Q: What does rVV10 give for neutral interstitial arsenic (As_i) in TiNbCAs in P6_3mc (32-atom supercell, elemental reference states) (remark: doubtful: it includes the strain energy of another functional's geometry)?
A: The defect formation energy is 6.63 eV.

Task: estimate the HSE06 result for neutral interstitial germanium (Ge_i) in HfPtGe in Pnma (24-atom supercell, elemental reference states) (remark: doubtful: it includes the strain energy of another functional's geometry).
Answer: defect formation energy 5.96 eV

Q: What does r2SCAN give for a neutral gallium-on-aluminum antisite (GaAl) (4-fold site) in Sr2Au4GaAl3 in P-4m2 (30-atom supercell, elemental reference states)?
A: The defect formation energy is 0.08 eV.

Task: estimate the HSE06 result for a neutral Ni-on-Ti antisite (9-fold site) in HfTi2Ni2Si3 in Pm (32-atom cell, from the pure elements) (remark: doubtful: it includes the strain energy of another functional's geometry).
Answer: defect formation energy 0.77 eV

Task: estimate the r2SCAN+rVV10 result for a neutral copper-on-nickel antisite (CuNi) (next to 4 Co and 8 Ni) in CoNi6Cu in P4/mmm (32-atom supercell, elemental reference states).
Answer: defect formation energy 0.32 eV

Task: estimate the PBEsol+D3(BJ) result for a neutral aluminum-on-arsenic antisite (AlAs) (site 2 of 2) in Al7As4Sb3 in Imm2 (28-atom supercell, elemental reference states) (remark: doubtful: it includes the strain energy of another functional's geometry).
Answer: defect formation energy 3.29 eV

Q: What does WC give for a neutral Ca vacancy in CaCu2Zn3 in P6/mmm (36-atom cell, from the pure elements) (remark: doubtful: it includes the strain energy of another functional's geometry)?
A: The defect formation energy is 3.82 eV.

Task: estimate the PBEsol result for a neutral hydrogen interstitial defect (H_i) in AuBiOS in Cmme (32-atom supercell, elemental reference states) (remark: doubtful: the cell's symmetry or starting geometry may have kept it from a lower structure).
Answer: defect formation energy 1.08 eV

Task: estimate the PBEsol result for a neutral iron-on-gallium antisite (FeGa) in Fe3Ga in Pm-3n (32-atom host supercell, Ga-rich regime).
Answer: defect formation energy 0.71 eV

Task: estimate the TM result for a neutral platinum-site vacancy (VPt) (site 4 of 5) in TiPt12Sn3 in P4/mmm (32-atom supercell, elemental reference states) (remark: doubtful: it includes the strain energy of another functional's geometry).
Answer: defect formation energy 1.84 eV

Task: estimate the PET-OMat-S (machine-learned potential) result for a neutral cadmium-site vacancy (VCd) (site 3 of 3) in MgCd3S3Se in P3m1 (32-atom supercell, elemental reference states).
Answer: defect formation energy 3.12 eV

Q: What does N12 give for a neutral antimony-site vacancy (VSb) in AuBi2Sb in R-3m (28-atom supercell, elemental reference states) (remark: doubtful: it includes the strain energy of another functional's geometry)?
A: The defect formation energy is 0.40 eV.

Q: What does PBEsol give for a neutral Ga vacancy (site 2 of 3) in Ga3Al3N5P in Pm (24-atom cell, from the pure elements)?
A: The defect formation energy is 2.15 eV.

Q: What does mBEEF give for a neutral Te vacancy in Mg2Cd2S3Te in Cmmm (32-atom cell, from the pure elements) (remark: doubtful: it includes the strain energy of another functional's geometry)?
A: The defect formation energy is 1.01 eV.

Q: What does r2SCAN give for a neutral platinum-on-copper antisite (PtCu) (site 5 of 5) in Pt4NiCu11 in Fmmm (32-atom supercell, elemental reference states)?
A: The defect formation energy is 0.13 eV.

Task: estimate the PBEsol result for a neutral sulfur-on-germanium antisite (SGe) in CuCrGeS4 in C2/m (28-atom supercell, elemental reference states) (remark: doubtful: it relaxed to a cell whose proportions differ from the given one's by over 8%).
Answer: defect formation energy 2.05 eV